DFT results

| crystal | case | theory | remark | result |
|---|---|---|---|---|
| clean Ru(0001) | reaction [C5H6O2]H* + Ta(NMe2)5 → [C5H6O2]Ta(NMe2)4* + HNMe2 (Ta(NMe2)5 = pentakis(dimethylamido)tantalum) at a full inhibitor layer of acetylacetone (enol) (bound by Hacac → C5H7O2* + ½ H2; 2.5 per nm²), less one molecule per cell,, surface cell area 1.57 nm² | rev-vdW-DF2//r2SCAN+rVV10 | not checked against measurements | transition-state energy relative to the separated reactants -0.32 eV; surface reaction barrier starting from the adsorbed state 0.61 eV; ΔE_rxn (separated reactants → adsorbed products) -1.13 eV; ΔE, separated reactants → separated products -0.40 eV |
| a-Si₃N₄ surface bearing 4.3 NH₂ groups and 4.3 NH groups per nm² | reaction N-H* + Hf(NMe2)4 → N-Hf(NMe2)3* + HNMe2 (Hf(NMe2)4 = tetrakis(dimethylamido)hafnium) at a full inhibitor layer of CF3COOH (bound by CF3COOH + NH2* → C2O2F3* + NH3; 3.4 per nm²), less one molecule per cell,, surface cell area 1.16 nm² | optB88-vdW//r2SCAN+rVV10 | not checked against measurements; its edge-sharing tetrahedra may be unusually reactive; one patch of a glass that a learned potential made; the slab has a lower form | transition-state energy relative to the separated reactants -0.30 eV; surface reaction barrier starting from the adsorbed state 0.75 eV; increase in TS energy caused by the inhibitor, relative to the uninhibited surface, each at its best site 0.64 eV; ΔE_rxn (separated reactants → adsorbed products) -0.53 eV; ΔE, separated reactants → separated products -0.26 eV |
| amorphous HfO₂ with 6.7 OH/nm² | reaction O-H* + HfCp2Me2 → O-Hf(C5H5)Me2* + CpH (HfCp2Me2 = bis(cyclopentadienyl)dimethylhafnium) at a full inhibitor layer of trimethoxy(propyl)silane (bound by Si(nPr)(OMe)3 + H* → SiC5H13O2* + CH4O; 2.5 per nm²), less one molecule per cell,, surface cell area 1.19 nm² | HSE06-D3(BJ)//r2SCAN+rVV10 | not checked against measurements; from a constrained structure, not a true saddle; one patch of a glass that a learned potential made | transition-state energy relative to the separated reactants 1.87 eV; surface reaction barrier starting from the adsorbed state 3.02 eV; increase in TS energy caused by the inhibitor, relative to the uninhibited surface, each at its best site 2.01 eV |
| normal-density SiO₂ continuous random network generated by bond switching | reaction Si-O + H2O → Si-OH + H-O of one molecule with one Si-O bond, a single typical 1.61 Å bond between the attacked Si (bound to 4 O) and the leaving O (bound to 2 Si, bond angle 166°) | r2SCAN on r2SCAN+rVV10 geometries | barely checked against measurements; the glass is a bond-switching model; probably about 0.2 eV too low, to judge by coupled cluster on molecules; the highest of 2 saddles; the attacked bond doesn't fully break; a higher saddle may lie on the way | barrier height ΔE‡ relative to the infinitely separated molecule and glass 1.72 eV; transition-state energy above the molecule's lowest state beside the bond 1.95 eV |
| clean Mo(110) | reaction Mo(MeCp)(CO)2(NO) → Mo(MeCp)(CO)2(NO)* (between the inhibitors; Mo(MeCp)(CO)2(NO) = dicarbonyl(methylcyclopentadienyl)(nitrosyl)molybdenum) at a full inhibitor layer of butanethiol (bound by BuSH → C4H9S* + ½ H2; 5.9 per nm²), less one molecule per cell,, surface cell area 1.54 nm² | r2SCAN+rVV10 | not checked against measurements; the inhibitors move aside, over an unknown barrier; the top may be a constrained point on the way into the layer | transition-state energy relative to the separated reactants 0.41 eV; surface reaction barrier starting from the adsorbed state 1.02 eV |
| organosilicate glass (SiCOH) with two methyl groups to three Si (modelled as Si27C18O45H54) | reaction Si-CH3 + HF → Si-F + CH4 of one molecule with one Si-CH3 bond, at one 1.83 Å bond picked as typical, with the attacked Si bonded to 3 O and 1 C, and the leaving C to 3 H and 1 Si at angles of 108°, 111° and 113° to the bond | r2SCAN on r2SCAN+rVV10 geometries | barely checked against measurements; the glass is a bond-switching model; probably about 0.2 eV too low, to judge by coupled cluster on molecules | barrier height ΔE‡ relative to the infinitely separated molecule and glass 1.54 eV; transition-state energy above the molecule's lowest state beside the bond 1.84 eV |
| amorphous Al₂O₃ with 7.2 OH/nm² | reaction O-H* + MoCl5 → O-MoCl4* + HCl at a full inhibitor layer of ethanol (bound by EtOH + OH* → C2H5O* + H2O; 5.4 per nm²), surface cell area 1.11 nm² | rev-vdW-DF2//r2SCAN+rVV10 | not checked against measurements; from a constrained structure, not a true saddle; one patch of a glass that a learned potential made; the slab has a lower form | transition-state energy relative to the separated reactants 1.17 eV; surface reaction barrier starting from the adsorbed state 1.97 eV; increase in TS energy caused by the inhibitor, relative to the uninhibited surface, each at its best site 2.18 eV |
| clean W(110) | reaction Hf(OiPr)4 → Hf(OiPr)3* + OiPr* (Hf(OiPr)4 = tetraisopropoxohafnium) at a full inhibitor layer of bis(dimethylamino)dimethylsilane (bound by SiMe2(NMe2)2 → SiC4H12N* + C2H6N*; 1.3 per nm²), less one molecule per cell,, surface cell area 1.48 nm² | r2SCAN+rVV10 | not checked against measurements | transition-state energy relative to the separated reactants -2.59 eV; surface reaction barrier starting from the adsorbed state 0.36 eV; increase in TS energy caused by the inhibitor, relative to the uninhibited surface, each at its best site 0.89 eV; ΔE_rxn (separated reactants → adsorbed products) -2.77 eV |
| clean Cu(111) | reaction [C4H9S]* + Hf(NMe2)4 → NMe2* + [C4H9S]Hf(NMe2)3 (Hf(NMe2)4 = tetrakis(dimethylamido)hafnium) at a full inhibitor layer of butanethiol (bound by BuSH → C4H9S* + ½ H2; 6.1 per nm²), less one molecule per cell,, surface cell area 1.48 nm² | rev-vdW-DF2//r2SCAN+rVV10 | not checked against measurements; a surface atom is drawn up, over an unknown barrier; an inhibitor lifts off the surface, over an unknown barrier; from a constrained structure, not a true saddle | transition-state energy relative to the separated reactants 2.67 eV; surface reaction barrier starting from the adsorbed state 3.26 eV |
| phosphosilicate glass with one P to eight Si (modelled as Si32P4O74) | reaction Si-O + H2 → Si-H + H-O of one molecule with one Si-O bond, at one 1.63 Å bond picked for a low product, with the attacked Si bonded to 4 O, and the leaving O to 2 Si at an angle of 156° to the bond | rev-vdW-DF2 on r2SCAN+rVV10 geometries | barely checked against measurements; the glass is a bond-switching model; probably about 0.2 eV too low, to judge by coupled cluster on molecules | barrier height ΔE‡ relative to the infinitely separated molecule and glass 2.51 eV; transition-state energy above the molecule's lowest state beside the bond 2.19 eV |
| hydrogenated amorphous silicon carbon nitride (SiCN:H) with 39 at.% H (model composition Si₃₆N₂₂C₂₈H₅₄) | reaction Si-CH3 + CH3OH → Si-OCH3 + CH4 of one molecule with one Si-CH3 bond, lowest value found among bonds of this type | r2SCAN on r2SCAN+rVV10 geometries | barely checked against measurements; the glass is a bond-switching model; probably about 0.2 eV too low, to judge by coupled cluster on molecules | barrier height ΔE‡ relative to the infinitely separated molecule and glass 1.58 eV |
| amorphous TiO₂ with 4.1 OH/nm² | reaction O-H* + Ti(NMe2)4 → O-Ti(NMe2)3* + HNMe2 (Ti(NMe2)4 = tetrakis(dimethylamido)titanium) at a full inhibitor layer of acetic acid (bound by AcOH + OH* → C2H3O2* + H2O; 4.1 per nm²), less one molecule per cell,, surface cell area 1.46 nm² | rev-vdW-DF2//r2SCAN+rVV10 | not checked against measurements; from a constrained structure, not a true saddle; one patch of a glass that a learned potential made | transition-state energy relative to the separated reactants -0.71 eV |